Cu2InGaSe4 (I-42m), Cd substituting for Ga, 1 in 4 by optB88-vdW → calculated energy of the lowest unoccupied state relative to the highest occupied state 0.000 eV
CaSc2MoO6 (R3), neutral Sc-on-Mo antisite, 40-atom cell, from the pure elements by r2SCAN+rVV10 → formation energy -5.9 eV
orthorhombic strontium vanadium nitride (Sr3VN3) (Cmcm, no. 63), Vac_Sr⁰ center (site 1 of 2), 28-atom cell, from the pure elements by GAM (remark: doubtful: it includes the strain energy of another functional's geometry) → formation energy 0.9 eV
orthorhombic UPO4Cl (Cmcm, no. 63), (0 0 1) surface, 3.5 Å film by HSE06 → net magnetization 0.3 μ_B/atom
monoclinic copper gold telluride (CuAu2Te4) (C2/m, no. 12), (0 0 1) surface, 12.1 Å film by PBEsol → electronic DOS in a window of about ±0.2 eV centered on the Fermi energy 0.508 states/eV per atom
rhombohedral Y-Ni-Ga-Al compound YNi4Ga2Al (R-3m, no. 166), (11-20) surface, 6.0 Å film by r2SCAN → average distance from each atom to its closest neighbor 2.422 Å, distance between the top and bottom atomic planes of the slab 4.274 Å, minimum interatomic distance 2.299 Å
tetragonal silver cadmium aluminum oxide (AgCd2AlO4) (I-42m, no. 121), (1 0 0) surface, 7.6 Å film by HSE06 → conduction band minimum below the vacuum level 5.8 eV
tetragonal barium indium oxide (Ba2In2O5) (P4/mmm, no. 123), Hg_In center, 1 in 8 by mBJ → total spin magnetic moment of the cell 1 Bohr magnetons, largest atomic spin magnetic moment 0.176 Bohr magnetons
trigonal TiNb2SiC4 (P3m1, no. 156), Ta_Nb center (site 2 of 2), 1 in 8 by HSE06 (remark: doubtful: it includes the strain energy of another functional's geometry) → substitution energy E_sub -0.2 eV
monoclinic Ta-Mo compound TaMo5 (C2/m, no. 12) by PET-MAD-S 1.6 (machine-learned potential) → G_VRH 92.61 GPa, Young's modulus E in the Hill approximation 236.4 GPa, Voigt-Reuss-Hill Poisson ratio ν_VRH 0.276, isotropic aggregate V_P 5.129 km s⁻¹, speed of sound (shear waves, polycrystal) 2.852 km s⁻¹, Debye temperature Θ_D from the average sound velocity 374.8 K
tetragonal samarium cobalt antimonide (SmCoSb2) (P4/nmm, no. 129), (1 0 0) surface, 4.3 Å film by vdW-DF2 → net magnetization 1.3 μ_B/atom
orthorhombic copper bismuth sulfide (Cu3BiS4) (Pmn21, no. 31) by r2SCAN → atomic volume 20 Å³/atom
WSnS2Se2 (Cm), sheet, 2 layers by rVV10 → cleavage energy E_cl 0.4 J/m²
orthorhombic Ca-Y-Ir-Ga compound CaYIr2Ga (Imm2, no. 44) by PET-OMAD-S (machine-learned potential) → G_VRH 42.72 GPa, Young's modulus E in the Hill approximation 113.7 GPa, Voigt-Reuss-Hill Poisson ratio ν_VRH 0.331, isotropic aggregate V_P 4.149 km s⁻¹, speed of sound (shear waves, polycrystal) 2.085 km s⁻¹, Debye temperature Θ_D from the average sound velocity 257.7 K
chalcopyrite GaCuTe2 (I-42d, no. 122), Cr_Cu center, 1 in 10 by PBEsol → total spin magnetic moment of the cell 5 Bohr magnetons, largest atomic spin magnetic moment 3.859 Bohr magnetons
orthorhombic ordered Hg0.5Zn0.5Se (Pna21, no. 33) by BLYP+D3 → calculated band-gap energy 0.2 eV
ZrTi2SnSe8, neutral Se vacancy (next to 1 Sn and 2 Ti) in a sheet, 24-atom cell by LAK (remark: doubtful) → conduction band minimum below the vacuum level 5.2 eV
tetragonal rutile VO2, Co_V center, 12.5% Co by PBEsol → electronic DOS in a window of about ±0.4 eV centered on the Fermi energy 0.530 states/eV per atom, spin polarization around the Fermi energy 53.30 %, total spin magnetic moment of the cell 4.931 Bohr magnetons, largest atomic spin magnetic moment 0.745 Bohr magnetons
tetragonal Au-Ag-Zn compound Au2AgZn (P4/mmm, no. 123), (1 1 0) surface, 6.3 Å film by r2SCAN+D3(BJ) → work function Φ 4.6 eV
rhombohedral Ge4SSeTe2 (R3m, no. 160) by r2SCAN → calculated maximum bandgap in the neighbourhood of the Fermi energy 0.409 eV, calculated energy of the lowest unoccupied state relative to the highest occupied state 0.409 eV
tetragonal Mg-Au-Zn compound Mg6AuZn (I4/mmm, no. 139) by PBEsol → calculated band-gap energy 0.0 eV
SrPdSi (P213), (001) surface, 6.5 Å film by PBEsol → electronic DOS in a window of about ±0.2 eV centered on the Fermi energy 0.528 states/eV per atom
monoclinic hafnium vanadium tin sulfide (HfVSnS6) (Cm, no. 8) by rVV10 → largest atomic spin magnetic moment 0.971 Bohr magnetons
Hf6TiC7 (R-3m), neutral Hf vacancy (site 3 of 3), 42-atom cell by PBEsol (remark: doubtful: it relaxed to a cell whose proportions differ from the given one's by over 8%) → electronic DOS in a window of about ±0.4 eV centered on the Fermi energy 0.277 states/eV per atom
monoclinic scandium bismuth oxide (ScBiO3) (P21/c, no. 14) by TM (remark: doubtful: it includes the strain energy of another functional's geometry) → E_form -2.4 eV atom⁻¹
orthorhombic ordered AlP0.4Sb0.6 (Imm2, no. 44), Sb_Al⁰ center (next to 1 P and 3 Sb), 30-atom cell, from the pure elements by HSE06 (remark: doubtful: it includes the strain energy of another functional's geometry) → formation energy 2.4 eV
monoclinic Zn3Cd2S2Te3 (Cm, no. 8) by r2SCAN → a 7.360 Å, cell parameter along the b axis 4.249 Å, lattice parameter c 17.61 Å
sodium tin bromide (NaSnBr3), 2D sheet by HISS+SOC → conduction band minimum below the vacuum level 3.8 eV
V6RhSi (Pm-3), Sn substituting for Si, 1 in 4 by r2SCAN → substitution energy E_sub 1.7 eV
trigonal MnLaSbO6 (P312, no. 149), (11-20) surface, 7.7 Å film by r2SCAN → largest atomic spin magnetic moment 2.625 Bohr magnetons
Ni3Sn (P63/mmc), Cd substituting for Ni, 1 in 18 by r2SCAN → a 5.304 Å, lattice parameter c 4.273 Å, average of the 12 shortest interatomic distances from the doping site 2.704 Å, relative change in mean atomic volume 3.406 %
tetragonal Sc-Ru-Pt-Sn compound ScRuPtSn (I-4m2, no. 119), Sc_Sn⁰ center, 32-atom cell by PBEsol → electronic DOS in a window of about ±0.4 eV centered on the Fermi energy 0.325 states/eV per atom